| Crystal | Symmetry | Functional | Result | expt. |
|---|---|---|---|---|
| monoclinic Ge1 N4 Si2 | P2₁/m | PBE | mean electronic relative permittivity 4.563; long-wavelength refractive index (mean over directions) 2.136 | - |
| orthorhombic B3 Ca2 Li1 Mg2 N6 | Fmmm | r2SCAN | mean electronic relative permittivity 4.217; long-wavelength refractive index (mean over directions) 2.054 | - |
| tetragonal Hf1 O8 Si1 Sn1 Ti1 | I4̄m2 | PBEsol | mean electronic relative permittivity 5.312; long-wavelength refractive index (mean over directions) 2.305; birefringence (extraordinary less ordinary index) 0.054 | - |
| tetragonal S1 Se1 Sr2 | P4/mmm | PBE | mean electronic relative permittivity 4.917; long-wavelength refractive index (mean over directions) 2.217; birefringence (extraordinary less ordinary index) -0.003 | - |
| orthorhombic hafnium zirconium titanium oxide HfZr₂TiO₈ | Amm2 | PBE+U | mean electronic relative permittivity 5.880; long-wavelength refractive index (mean over directions) 2.425 | - |
| rhombohedral BaSrTi₂O₆ (BST50) | R3m | PBE | mean electronic relative permittivity 5.701; long-wavelength refractive index (mean over directions) 2.388; birefringence (extraordinary less ordinary index) -0.108 | Ba0.5Sr0.5TiO3 (alloy, Pm-3m): electronic permittivity 5.48 (298 K, square of refractive index, film deposited at 50% OMR, refractive index squared), refractive index 1.97 (film, at 800 nm) |
| ilmenite zinc metastannate | - | PBE | mean electronic relative permittivity 4.891; long-wavelength refractive index (mean over directions) 2.212 | - |
| normal spinel magnesium gallate | - | PBEsol | mean electronic relative permittivity 3.679; long-wavelength refractive index (mean over directions) 1.918; birefringence (extraordinary less ordinary index) 0.000 | refractive index 2 (spinel, single crystal, at 300 nm, ellipsometry) |